Simulation summary

According to r2SCAN molecular dynamics, the recoil ejection of ZrCl from the surface of (-111) surface of monoclinic ZrO2, originally clean, then Cl-substituted (O replaced by 2 Cl, 3.0 per nm²) (ZrCl (bridging ligands included) given a 21.91 eV kick normal to and out of the surface, 4 Zr-O, 1 Zr-Cl and 1 Cl-Zr bonds to the surface, Zr lying 2.35 Å below the top atom, 1.33 nm² lateral cell, 0 K, one MD run) has an angle of its flight from the normal (as the ZrClO2 comes clear) of 41 degrees, a kinetic energy of its lateral motion (as the ZrClO2 comes clear) of 0.58 eV, a kinetic energy of its rotation and vibration (as the ZrClO2 comes clear) of 1.38 eV, a kinetic energy of the slab (as the ZrClO2 comes clear) of 4.22 eV and a largest displacement in the slab (as the ZrClO2 comes clear) of 0.64 Å.
At the harmonic transition-state theory on rev-vdW-DF2 level, the CH2CCHNH2* → CH2CCHNH* + H* step on the (101) face of Al/Cu-terminated θ-CuAl2 (remark: this method missed its lab check on barriers) shows a log10 of the forward rate constant in s⁻¹ (200 °C) of 6.5, a log10 of the forward rate constant in s⁻¹ (300 °C) of 7.6, a log10 of the forward rate constant in s⁻¹ (400 °C) of 8.5, a log10 of the backward rate constant in s⁻¹ (300 °C, per site at unit coverages) of 3.1 and a log10 of the reaction probability per collision from the gas (300 °C) of 0.0.